Relaxed structures from a DFT study of these cases:
- a Si vacancy with added 3 H near the interface of Si3N4 on Si(001)
- a Si vacancy near the interface of Si3N4 on Si(001)

They can include metastable forms and reference structures, such as a clean host or a free molecule. Learned potentials proposed many of the starting structures, and made any amorphous part.

A periodic cell (H21N72Si162, charge +1), relaxed in r2SCAN:
255
Lattice="11.5491 0 0 0 11.5491 0 0.5542 0.4135 28.1478" pbc="T T T"
N 6.815 3.539 0.03
Si 6.557 8.959 0.041
N 11.363 5.068 0.103
N 6.54 10.645 0.127
H 0.035 6.04 0.285
N 4.001 3.995 0.442
N 4.13 0.24 0.552
Si 9.702 0.456 0.805
Si 9.746 8.459 0.919
Si 9.895 4.558 0.997
Si 2.449 3.509 1.145
Si 5.596 3.816 1.216
Si 2.523 11.541 1.228
Si 2.803 7.724 1.346
Si 5.614 11.421 1.408
Si 5.206 7.833 1.554
Si 9.949 2.357 2.239
Si 2.1 5.67 2.379
Si 9.753 6.382 2.398
Si 5.864 5.803 2.536
Si 9.637 10.173 2.471
Si 5.957 1.92 2.581
Si 2.147 9.644 2.578
Si 2.247 1.824 2.697
Si 5.699 9.678 2.934
Si 8.008 2.134 3.743
Si 0.156 6.022 3.746
Si 0.183 2.121 3.815
Si 7.858 6.019 3.805
Si 0.086 9.849 3.791
Si 3.947 5.745 3.919
Si 7.82 9.809 3.952
Si 4.118 1.905 4.069
Si 3.824 9.706 4.231
Si 0.15 0.185 5.225
Si 7.881 0.225 5.244
Si 7.913 4.036 5.159
Si 0.157 4.064 5.166
Si 0.145 7.89 5.186
Si 4.026 3.892 5.332
Si 3.928 7.671 5.345
Si 7.832 7.854 5.274
Si 3.984 0.088 5.509
Si 9.792 0.124 6.639
Si 2.05 3.974 6.613
Si 5.996 3.974 6.603
Si 9.801 3.99 6.589
Si 5.909 7.787 6.637
Si 9.784 7.804 6.606
Si 2.001 0.144 6.723
Si 5.992 0.127 6.706
Si 2.006 7.792 6.655
Si 2.033 2.083 8.036
Si 5.952 2.076 8.02
Si 9.789 2.064 8.001
Si 2.044 5.874 8.01
Si 5.945 5.873 8.005
Si 9.786 5.887 8.006
Si 2.056 9.708 8.02
Si 5.946 9.699 8.015
Si 9.784 9.712 8.008
Si 7.858 2.042 9.39
Si 3.997 2.058 9.365
Si 11.695 2.058 9.418
Si 3.995 5.879 9.351
Si 7.849 5.864 9.386
Si 11.705 5.855 9.396
Si 4.003 9.695 9.366
Si 7.85 9.665 9.395
Si 11.708 9.669 9.402
Si 3.994 3.978 10.744
Si 4 11.632 10.687
Si 7.81 11.623 10.708
Si 11.731 11.624 10.708
Si 7.851 3.958 10.781
Si 11.729 3.974 10.803
Si 7.829 7.748 10.806
Si 11.725 7.742 10.805
Si 4.001 7.766 10.772
Si 9.772 11.612 11.983
Si 5.892 3.936 12.134
Si 9.794 3.979 12.124
Si 9.777 7.712 12.138
Si 2.115 11.61 12.086
Si 5.875 11.59 12.101
Si 2.125 3.973 12.182
Si 2.113 7.728 12.206
Si 5.885 7.726 12.207
Si 9.805 1.973 13.315
Si 9.739 9.711 13.346
Si 2.149 1.982 13.442
Si 5.831 1.973 13.441
Si 2.091 9.703 13.502
Si 5.847 9.682 13.542
Si 5.893 5.782 13.621
Si 9.81 5.836 13.602
Si 2.178 5.83 13.688
Si 7.856 1.933 14.576
Si 11.723 1.94 14.661
Si 7.874 9.666 14.749
Si 11.622 9.747 14.712
Si 3.973 1.962 14.956
Si 7.846 5.747 14.953
Si 11.755 5.847 15.002
Si 3.928 9.673 15.019
Si 4.09 5.744 15.216
Si 7.846 11.653 15.988
Si 7.888 3.661 16.112
Si 11.72 3.736 16.129
Si 11.616 11.642 16.097
Si 7.933 7.772 16.158
Si 11.664 7.94 16.179
Si 3.927 11.616 16.403
Si 4.374 7.811 16.479
Si 4.013 3.667 16.634
H 2.013 9.1 16.951
Si 9.814 3.121 17.338
H 9.701 9.665 17.316
Si 9.684 0.625 17.352
H 1.76 6.085 17.393
Si 9.774 8.158 17.434
N 1.297 8.505 17.363
Si 6.057 11.632 17.49
Si 6.299 8.445 17.608
Si 6.198 3.167 17.677
Si 1.828 11.775 17.659
Si 1.811 3.317 17.775
N 3.705 7.628 18.125
Si 2.043 7.237 18.253
N 6.268 10.08 18.278
N 6.319 1.515 18.508
N 1.552 1.725 18.578
N 9.82 4.045 18.89
N 6.684 4.312 18.949
N 1.342 4.497 18.978
N 6.2 7.377 18.992
H 7.005 10.124 18.995
H 3.28 9.212 19.215
N 4.114 5.193 19.362
Si 4.631 6.867 19.386
H 7.038 6.994 19.405
Si 1.331 10.33 19.487
Si 9.987 11.105 19.455
Si 8.249 4.091 19.687
Si 9.888 8.667 19.706
N 11.249 9.829 19.664
Si 11.338 4.335 19.774
N 1.822 6.85 19.964
N 2.637 9.387 19.991
Si 0.667 1.49 20.076
Si 2.486 5.204 20.066
N 8.807 10.047 20.131
Si 6.447 1.736 20.242
Si 5.397 4.352 20.172
N 10.614 0.865 20.317
H 9.937 1.613 20.462
N 7.864 2.644 20.637
N 5.132 2.778 20.702
N 11.947 2.998 20.687
H 6.147 8.886 20.913
N 9.212 7.762 21.02
Si 2.635 8.005 21.035
N 1.428 11.627 20.981
N 8.398 5.077 21.11
N 4.18 7.283 21.072
H 3.853 10.251 21.061
N 11.001 5.201 21.277
N 6.033 0.663 21.546
H 0.603 11.289 21.485
Si 8.326 9.248 21.619
N 2.9 4.718 21.704
N 5.709 5.194 21.655
H 6.525 5.79 21.707
Si 9.588 6.194 21.721
N 6.604 9.331 21.709
Si 8.29 3.624 22.02
N 4.012 10.617 22.006
Si 11.214 3.601 22.069
Si 4.917 1.901 22.167
Si 4.225 5.887 22.16
N 3.173 1.791 22.277
Si 5.728 10.688 22.321
Si 2.713 11.695 22.319
N 9.779 2.853 22.424
H 11.391 8.85 22.391
Si 2.469 3.331 22.729
N 2.232 8.326 22.657
H 10.874 0.396 22.855
N 11.19 7.995 22.897
N 0.817 3.16 23.202
N 8.93 9.576 23.243
N 9.276 6.426 23.452
N 7.948 3.844 23.726
Si 1.087 7.548 23.654
N 5.418 2.082 23.832
Si 9.775 8.105 23.826
N 2.083 11.023 23.784
N 10.854 11.603 23.815
N 8.216 1.007 23.883
Si 9.089 2.48 23.943
N 4.177 6.113 23.877
N 1.363 5.929 23.989
Si 2.641 9.374 24.031
N 6.081 10.883 24.021
H 4.359 7.958 24.188
Si 9.197 11.126 24.197
N 3.104 3.68 24.265
H 0.573 5.479 24.449
Si 6.582 0.943 24.477
Si 8.353 5.354 24.508
N 4.241 8.918 24.511
Si 2.795 5.337 24.713
Si 11.988 2.862 24.826
Si 0.77 11.653 24.77
N 7.017 6.353 24.882
Si 4.426 2.887 25.041
Si 5.448 5.745 24.989
N 1.389 8.561 25.036
N 10.288 2.593 25.076
Si 5.493 9.809 25.239
N 1.274 1.59 25.526
N 10.111 8.444 25.515
N 5.191 4.237 25.753
N 11.936 4.22 25.859
N 8.798 10.868 25.865
N 9.075 4.914 26.037
Si 11.705 9.076 26.144
N 11.906 10.76 26.106
N 6.56 1.056 26.212
N 3.899 1.812 26.293
Si 10.314 3.801 26.259
N 6.966 8.872 26.273
Si 8.82 9.25 26.343
Si 6.744 7.121 26.448
N 2.777 5.424 26.457
N 5.147 6.611 26.544
N 4.695 10.628 26.471
Si 2.283 1.785 26.942
H 3.941 10.117 26.912
Si 4.999 0.682 26.978
Si 7.983 0.413 27.051
Si 1.391 4.656 27.15
Si 4.407 5.144 27.054
H 10.33 3.291 27.629
Si 8.538 5.097 27.706
N 7.743 6.598 27.701
Si 11.993 11.087 27.796
N 9.027 1.35 27.909
N 2.026 3.252 27.921
N 11.624 9.242 27.94
N 8.846 9.005 28.044
N 2.019 11.931 27.974
H 7.72 2.988 28.134
H 8.343 7.319 28.092
H 2.973 8.297 28.061

A periodic cell (H21N72Si162, charge +1), relaxed in r2SCAN:
255
Lattice="11.5491 0 0 0 11.5491 0 0.5542 0.4135 28.1478" pbc="T T T"
N 6.814 3.549 0.022
N 11.361 5.083 0.102
Si 6.554 8.969 0.052
N 6.534 10.655 0.129
H 0.037 6.052 0.295
N 4 4.002 0.436
N 4.124 0.256 0.552
Si 9.698 0.464 0.813
Si 9.744 8.467 0.926
Si 9.894 4.566 0.994
Si 2.448 3.517 1.143
Si 5.596 3.821 1.21
Si 2.517 11.55 1.225
Si 2.801 7.728 1.342
Si 5.607 11.43 1.409
Si 5.203 7.835 1.556
Si 9.949 2.363 2.239
Si 2.101 5.673 2.377
Si 9.753 6.386 2.398
Si 5.865 5.804 2.533
Si 9.636 10.178 2.478
Si 5.958 1.925 2.577
Si 2.146 9.648 2.574
Si 2.245 1.829 2.693
Si 5.696 9.682 2.933
Si 8.009 2.131 3.739
Si 0.157 6.017 3.743
Si 0.184 2.117 3.813
Si 7.859 6.015 3.802
Si 0.088 9.844 3.793
Si 3.948 5.741 3.915
Si 7.818 9.805 3.953
Si 4.117 1.9 4.063
Si 3.822 9.701 4.231
Si 0.154 0.181 5.224
Si 7.883 0.221 5.241
Si 7.915 4.029 5.154
Si 0.162 4.057 5.161
Si 0.147 7.881 5.187
Si 4.026 3.884 5.324
Si 3.93 7.664 5.344
Si 7.834 7.847 5.272
Si 3.987 0.084 5.506
Si 9.795 0.113 6.636
Si 2.054 3.96 6.608
Si 5.996 3.96 6.592
Si 9.806 3.974 6.579
Si 5.912 7.772 6.636
Si 9.785 7.789 6.604
Si 2.006 0.136 6.722
Si 5.996 0.119 6.703
Si 2.01 7.778 6.656
Si 2.04 2.073 8.037
Si 5.958 2.069 8.017
Si 9.796 2.053 7.997
Si 5.947 5.85 7.997
Si 2.049 5.855 8.008
Si 9.791 5.862 7.998
Si 2.061 9.696 8.016
Si 5.951 9.689 8.007
Si 9.788 9.698 8.001
Si 4.002 5.854 9.348
Si 4.006 2.045 9.364
Si 7.866 2.031 9.386
Si 11.701 2.041 9.416
Si 7.852 5.82 9.373
Si 11.707 5.827 9.391
Si 7.855 9.647 9.386
Si 4.01 9.679 9.359
Si 11.711 9.651 9.394
Si 4.01 11.615 10.68
Si 7.815 11.611 10.695
Si 11.737 11.605 10.701
Si 7.862 3.929 10.804
Si 4.008 3.959 10.752
Si 11.737 3.951 10.81
Si 4.01 7.745 10.758
Si 7.832 7.707 10.767
Si 11.729 7.717 10.789
Si 9.774 11.6 11.972
Si 9.767 7.671 12.099
Si 2.124 11.588 12.074
Si 5.887 11.564 12.093
Si 2.136 3.947 12.186
Si 5.898 3.894 12.161
Si 9.814 3.953 12.151
Si 2.119 7.7 12.184
Si 5.907 7.675 12.175
Si 9.824 1.937 13.344
Si 9.711 9.668 13.285
Si 2.161 1.951 13.441
Si 5.813 1.921 13.472
Si 5.88 9.627 13.491
Si 2.1 9.673 13.473
Si 5.908 5.758 13.631
Si 9.835 5.837 13.609
Si 2.201 5.812 13.678
Si 7.856 1.907 14.583
Si 11.584 9.748 14.621
Si 11.757 1.945 14.69
Si 7.886 9.649 14.735
Si 3.984 9.575 14.936
Si 3.939 1.869 15.002
Si 7.872 5.737 14.96
Si 11.794 5.896 15.002
Si 4.098 5.687 15.224
Si 7.826 11.625 15.999
Si 7.877 3.643 16.113
Si 11.745 3.774 16.126
Si 11.601 11.594 16.056
Si 7.978 7.772 16.168
Si 11.825 8.041 16.178
Si 3.9 11.432 16.367
Si 4.373 7.767 16.458
Si 3.968 3.609 16.649
Si 9.695 0.644 17.316
Si 9.823 3.15 17.319
N 1.424 8.837 17.312
Si 1.764 10.661 17.338
Si 9.878 8.161 17.388
H 9.827 9.681 17.395
H 1.458 6.408 17.466
Si 6.018 11.578 17.49
Si 6.305 8.403 17.598
Si 6.166 3.14 17.66
Si 1.762 3.248 17.808
N 3.705 7.644 18.117
Si 2.009 7.506 18.279
N 6.255 10.033 18.285
N 6.289 1.476 18.497
N 1.434 1.737 18.531
N 9.798 4.062 18.875
N 6.655 4.29 18.934
N 1.312 4.578 18.935
N 6.198 7.345 18.988
H 6.975 10.081 19.014
H 3.394 9.297 19.304
N 4.089 5.208 19.352
Si 4.615 6.867 19.376
H 7.02 6.904 19.369
Si 9.916 11.18 19.438
Si 1.453 10.432 19.599
Si 8.226 4.081 19.666
Si 9.798 8.614 19.663
Si 11.326 4.37 19.753
N 11.294 9.823 19.865
Si 0.647 1.56 19.978
Si 2.447 5.273 20.026
N 1.828 6.953 19.978
N 2.729 9.433 20.068
N 8.819 10.044 20.128
Si 6.421 1.729 20.225
Si 5.361 4.343 20.151
N 10.609 0.851 20.366
H 9.957 1.588 20.639
N 7.842 2.638 20.625
N 5.103 2.768 20.682
N 11.909 3.034 20.677
H 6.119 8.883 20.946
H 11.172 9.935 20.878
N 9.168 7.76 21.014
N 1.451 11.677 20.982
N 8.367 5.075 21.093
N 4.209 7.287 21.083
Si 2.677 8.025 21.079
H 3.847 10.263 21.136
N 10.976 5.238 21.267
H 0.608 11.454 21.517
N 6.03 0.676 21.553
Si 8.308 9.252 21.632
N 2.868 4.757 21.682
N 5.691 5.16 21.651
H 6.501 5.765 21.688
Si 9.551 6.187 21.705
N 6.594 9.354 21.715
Si 8.264 3.623 22.005
Si 11.194 3.632 22.056
N 4.017 10.649 22.072
Si 4.911 1.919 22.166
Si 4.219 5.879 22.151
N 3.169 1.824 22.297
Si 5.733 10.715 22.346
N 9.762 2.863 22.41
Si 2.723 11.735 22.358
H 11.435 9.012 22.631
Si 2.452 3.369 22.711
N 2.25 8.354 22.688
H 10.847 0.482 22.879
N 11.201 8.069 22.925
N 0.801 3.191 23.191
N 8.927 9.589 23.24
N 9.28 6.444 23.44
N 7.941 3.864 23.716
Si 1.096 7.574 23.675
N 5.415 2.096 23.832
Si 9.773 8.115 23.837
N 2.071 11.046 23.804
N 10.846 11.612 23.81
N 8.213 1.029 23.886
Si 9.083 2.505 23.937
N 4.175 6.127 23.869
N 1.356 5.954 23.994
N 6.101 10.898 24.04
Si 2.653 9.402 24.059
H 4.371 7.983 24.182
Si 9.185 11.144 24.202
N 3.092 3.703 24.253
Si 6.581 0.966 24.487
Si 8.35 5.37 24.502
H 0.57 5.505 24.465
N 4.251 8.933 24.534
Si 2.794 5.358 24.709
Si 11.987 2.89 24.817
Si 0.755 11.675 24.783
N 7.016 6.371 24.875
Si 4.413 2.904 25.032
Si 5.445 5.759 24.983
N 10.287 2.617 25.062
N 1.394 8.585 25.059
Si 5.505 9.824 25.257
N 1.262 1.614 25.525
N 10.101 8.457 25.524
N 5.185 4.25 25.744
N 11.932 4.242 25.858
N 8.787 10.881 25.866
N 9.071 4.929 26.029
N 11.88 10.78 26.113
N 6.557 1.082 26.221
Si 11.699 9.093 26.157
N 3.889 1.829 26.287
Si 10.31 3.817 26.253
N 6.962 8.885 26.276
Si 6.742 7.133 26.446
Si 8.812 9.264 26.352
N 2.776 5.439 26.454
N 5.147 6.621 26.54
N 4.694 10.651 26.474
Si 2.275 1.801 26.941
H 3.95 10.134 26.924
Si 4.992 0.705 26.979
Si 4.406 5.154 27.049
Si 7.976 0.427 27.058
Si 1.389 4.673 27.149
H 10.32 3.296 27.62
Si 8.537 5.108 27.701
N 7.744 6.609 27.696
Si 11.985 11.102 27.804
N 9.027 1.358 27.913
N 2.022 3.267 27.918
N 11.621 9.256 27.947
N 2.013 11.944 27.969
H 7.72 2.999 28.127
H 8.341 7.33 28.091
H 2.972 8.298 28.056
N 8.842 9.018 28.051

A periodic cell (H21N72Si162, charge +1), relaxed in r2SCAN:
255
Lattice="11.5491 0 0 0 11.5491 0 0.5542 0.4135 28.1478" pbc="T T T"
H 7.176 2.568 -0.001
N 6.827 3.532 0.04
Si 6.573 8.954 0.048
N 11.375 5.066 0.113
N 6.567 10.64 0.149
H 0.038 6.042 0.288
N 4.014 4.01 0.453
N 4.149 0.24 0.568
Si 9.721 0.45 0.821
Si 9.756 8.451 0.931
Si 9.904 4.551 0.999
Si 2.462 3.514 1.15
Si 5.608 3.816 1.223
Si 2.541 11.545 1.239
Si 2.81 7.726 1.35
Si 5.631 11.417 1.421
Si 5.214 7.832 1.558
Si 9.958 2.356 2.247
Si 2.104 5.672 2.381
Si 9.756 6.375 2.401
Si 5.871 5.803 2.541
Si 9.639 10.168 2.48
Si 5.966 1.92 2.589
Si 2.153 9.646 2.582
Si 2.257 1.829 2.703
Si 5.703 9.673 2.944
Si 8.015 2.135 3.749
Si 0.158 6.02 3.747
Si 0.191 2.122 3.82
Si 7.862 6.019 3.809
Si 0.09 9.848 3.793
Si 3.95 5.746 3.92
Si 7.823 9.808 3.959
Si 4.124 1.907 4.076
Si 3.825 9.707 4.236
Si 0.149 0.184 5.224
Si 7.879 0.226 5.247
Si 7.912 4.037 5.163
Si 0.156 4.065 5.167
Si 0.143 7.889 5.185
Si 4.025 3.894 5.335
Si 3.925 7.671 5.346
Si 7.831 7.854 5.277
Si 3.982 0.089 5.513
Si 9.79 0.123 6.639
Si 2.046 3.975 6.612
Si 5.993 3.976 6.605
Si 9.799 3.991 6.589
Si 5.904 7.789 6.635
Si 9.782 7.806 6.605
Si 1.996 0.144 6.722
Si 5.989 0.129 6.709
Si 2.001 7.793 6.653
Si 2.021 2.084 8.032
Si 5.943 2.079 8.023
Si 9.781 2.064 7.999
Si 2.033 5.876 8.006
Si 5.935 5.877 8.001
Si 9.779 5.889 8.002
Si 2.046 9.708 8.018
Si 5.938 9.7 8.015
Si 9.777 9.712 8.007
Si 3.982 5.882 9.343
Si 7.851 2.042 9.389
Si 3.98 2.06 9.36
Si 11.684 2.06 9.415
Si 7.838 5.87 9.376
Si 11.694 5.858 9.392
Si 3.991 9.696 9.362
Si 7.842 9.665 9.392
Si 11.698 9.672 9.401
Si 3.971 3.983 10.732
Si 3.98 11.634 10.68
Si 7.795 11.621 10.707
Si 11.716 11.627 10.704
Si 7.835 3.967 10.767
Si 11.712 3.978 10.797
Si 7.817 7.748 10.802
Si 11.71 7.743 10.802
Si 3.984 7.767 10.765
Si 9.758 11.617 11.982
Si 5.872 3.929 12.108
Si 9.774 3.995 12.113
Si 9.762 7.716 12.137
Si 2.097 11.616 12.082
Si 5.852 11.589 12.093
Si 2.104 3.981 12.175
Si 2.096 7.731 12.202
Si 5.867 7.72 12.195
Si 9.769 1.993 13.296
Si 9.719 9.712 13.346
Si 2.133 1.993 13.431
Si 5.81 1.977 13.426
Si 2.069 9.705 13.496
Si 5.816 9.677 13.525
Si 5.868 5.765 13.592
Si 9.79 5.844 13.608
Si 2.156 5.837 13.689
Si 7.827 1.939 14.569
Si 11.691 1.984 14.62
Si 7.838 9.678 14.728
Si 11.605 9.767 14.717
Si 3.96 1.967 14.942
Si 7.808 5.725 14.93
Si 11.74 5.849 15.024
Si 3.901 9.665 15.014
Si 4.077 5.719 15.195
Si 7.811 11.658 15.98
Si 11.571 11.699 16.044
Si 7.868 3.657 16.116
Si 7.859 7.761 16.098
Si 11.721 3.728 16.151
Si 11.579 7.96 16.196
Si 3.904 11.62 16.375
Si 4.346 7.774 16.459
Si 4.002 3.653 16.642
H 2.073 8.905 16.898
Si 9.649 0.632 17.34
Si 9.8 3.123 17.336
H 1.585 6.14 17.348
H 9.544 9.643 17.286
Si 9.657 8.141 17.41
N 1.276 8.573 17.464
Si 6.025 11.645 17.491
Si 6.258 8.451 17.593
Si 1.793 11.789 17.582
Si 6.185 3.172 17.696
Si 1.813 3.263 17.808
N 3.662 7.538 18.081
Si 2.024 7.162 18.3
N 6.216 10.083 18.273
N 6.292 1.517 18.52
N 1.554 1.665 18.599
Si 1.185 9.862 18.801
N 9.817 4.051 18.877
N 6.685 4.316 18.961
N 1.362 4.483 18.984
N 6.167 7.379 18.966
H 6.931 10.116 19.012
N 4.109 5.188 19.392
Si 4.602 6.869 19.382
H 7.003 7.003 19.388
Si 9.978 11.071 19.417
N 11.172 9.732 19.468
H 3.308 9.738 19.553
Si 8.255 4.084 19.689
Si 9.784 8.629 19.67
Si 11.338 4.3 19.774
N 2.421 9.387 19.898
N 1.787 6.832 19.992
Si 2.483 5.187 20.103
N 8.791 10.037 20.141
Si 0.715 1.404 20.159
Si 5.41 4.373 20.201
N 10.647 0.781 20.287
Si 6.461 1.736 20.259
H 9.986 1.527 20.494
N 7.895 2.625 20.624
N 5.179 2.802 20.749
N 11.932 2.958 20.662
N 4.144 7.339 21.045
N 9.191 7.74 21.023
Si 2.594 8.07 21.016
H 6.111 8.834 21.003
H 4.006 10.614 20.974
N 8.407 5.055 21.12
N 1.473 11.799 21.201
N 11.009 5.175 21.275
H 0.84 11.009 21.268
N 6.053 0.664 21.565
N 5.702 5.273 21.647
Si 8.323 9.243 21.639
N 2.913 4.739 21.734
Si 9.599 6.175 21.726
N 6.603 9.324 21.748
H 6.557 5.802 21.75
Si 8.328 3.593 22.017
N 4.017 10.641 21.99
Si 11.24 3.565 22.061
Si 4.958 1.918 22.209
Si 4.217 5.946 22.163
N 3.238 1.827 22.345
N 9.806 2.815 22.426
H 11.402 8.859 22.407
Si 5.733 10.691 22.353
Si 2.711 11.74 22.382
N 2.243 8.334 22.669
Si 2.505 3.344 22.764
H 11 11.752 22.838
N 11.199 7.993 22.893
N 0.846 3.171 23.206
N 8.947 9.572 23.252
N 9.293 6.417 23.457
N 7.981 3.831 23.721
Si 1.097 7.551 23.657
Si 9.791 8.098 23.833
N 10.9 11.564 23.835
N 8.243 0.995 23.903
N 5.469 2.103 23.869
Si 9.12 2.463 23.948
N 4.187 6.134 23.888
N 2.162 11.02 23.866
N 1.375 5.934 23.997
N 6.089 10.893 24.047
Si 2.656 9.366 24.061
H 4.385 7.956 24.205
Si 9.237 11.12 24.21
N 3.121 3.699 24.304
H 0.584 5.474 24.443
Si 6.612 0.946 24.505
Si 8.37 5.341 24.509
N 4.265 8.921 24.512
Si 2.806 5.356 24.732
Si 12.014 2.859 24.828
Si 0.81 11.636 24.797
N 7.036 6.347 24.887
Si 5.46 5.755 24.996
N 10.316 2.584 25.082
Si 4.45 2.897 25.064
N 1.398 8.551 25.052
Si 5.508 9.811 25.257
N 1.295 1.59 25.54
N 10.127 8.438 25.524
N 5.207 4.254 25.774
N 11.956 4.218 25.864
N 8.825 10.865 25.881
N 9.088 4.899 26.04
N 11.929 10.755 26.138
N 6.585 1.051 26.239
Si 11.72 9.071 26.162
N 3.923 1.814 26.31
Si 10.335 3.793 26.262
N 6.986 8.872 26.282
Si 8.839 9.246 26.353
N 2.788 5.448 26.477
N 5.163 6.629 26.549
Si 6.766 7.12 26.452
N 4.719 10.621 26.5
H 3.952 10.12 26.929
Si 5.019 0.68 26.994
Si 2.303 1.787 26.951
Si 8.008 0.406 27.069
Si 4.42 5.165 27.066
Si 1.405 4.661 27.156
H 10.353 3.289 27.636
Si 8.551 5.086 27.706
N 7.759 6.589 27.706
Si 12.016 11.08 27.821
N 9.051 1.348 27.924
N 2.046 3.258 27.926
N 11.639 9.231 27.962
N 2.038 11.936 27.988
H 8.36 7.309 28.098
H 2.981 8.297 28.064
N 8.86 8.995 28.053
